First-principles data

Q: What does HSEsol give for vacancy-ordered double perovskite Rb2PtCl6 in Fm-3m?
A: The magnetic moment is 0.0 Bohr magnetons per atom.

Task: estimate the DFT (r2SCAN) result for Rh6Al7 in R-3m.
Answer: magnetic moment 0.0 Bohr magnetons per atom

Task: estimate the r²SCAN+rVV10 result for (ClO2)ClO4 in P1.
Answer: magnetic moment 0.0 Bohr magnetons per atom

Q: What does hybrid DFT (HSE06) give for sodium nickel oxide in C2/c?
A: The magnetic moment is 0.2 Bohr magnetons per atom.

Task: estimate the DFT (r2SCAN) result for ScZr3As4 in P4/mmm.
Answer: magnetic moment 0.0 Bohr magnetons per atom

Q: What does DFT (r2SCAN) give for ReTc2C in P-6m2?
A: The magnetic moment is 0.0 Bohr magnetons per atom.

Task: estimate the DFT (PBE) result for KVS2 in I-42d.
Answer: magnetic moment 0.5 Bohr magnetons per atom

Task: estimate the DFT (PBE) result for Cs6RbPdTe2 in P1.
Answer: magnetic moment 0.0 Bohr magnetons per atom

Task: estimate the DFT (PBE) result for TlCr5Te2Se6 in C2/m.
Answer: magnetic moment 0.0 Bohr magnetons per atom

Q: What does DFT (r2SCAN) give for Gd3MgN in Pm-3m?
A: The magnetic moment is 4.5 Bohr magnetons per atom.

Task: estimate the DFT (r2SCAN) result for La5FePb3 in P63/mcm.
Answer: magnetic moment 0.1 Bohr magnetons per atom

Q: What does DFT (r2SCAN) give for La2Fe2Co12Zn3 in R3m?
A: The magnetic moment is 1.3 Bohr magnetons per atom.

Task: estimate the r²SCAN+rVV10 result for rubidium lead fluoride in Cmcm.
Answer: magnetic moment 0.0 Bohr magnetons per atom

Q: What does DFT (r2SCAN) give for CsK2Au3As2 in R-3m?
A: The magnetic moment is 0.0 Bohr magnetons per atom.

Task: estimate the DFT (r2SCAN) result for Cs2Zr2O5 in P-6m2.
Answer: magnetic moment 0.0 Bohr magnetons per atom

Task: estimate the r²SCAN+U result for ZnCo7O8 in P3m1.
Answer: magnetic moment 0.2 Bohr magnetons per atom